Calculated properties

Formula & Space group & Functional & Volume [Å3/atom] \\
\hline
Hf$_4$Ag$_3$AuCu$_{16}$ & P$\bar{4}$3m & DFT-r2SCAN & 13.7 \\
CaPbSn$_2$Te$_4$ & Imma & DFT-PBEsol & 32.0 \\